Simulation summary

1. O3Te [#52]: DFT-r2SCAN one-dimensional rms displacement of Te atoms at 0 K 0.030 Å, one-dimensional rms displacement of O atoms at 0 K 0.055 Å
2. Bi2GaNiO6 [#146]: r²SCAN+U one-dimensional rms displacement of Bi atoms at 0 K 0.030 Å, one-dimensional rms displacement of Ni atoms at 0 K 0.039 Å, one-dimensional rms displacement of Ga atoms at 0 K 0.037 Å, one-dimensional rms displacement of O atoms at 0 K 0.057 Å
3. gray As [#166]: r²SCAN+rVV10 one-dimensional rms displacement of As atoms at 0 K 0.044 Å
4. CuSbSr [#194]: r²SCAN+rVV10 one-dimensional rms displacement of Sr atoms at 0 K 0.044 Å, one-dimensional rms displacement of Cu atoms at 0 K 0.049 Å, one-dimensional rms displacement of Sb atoms at 0 K 0.038 Å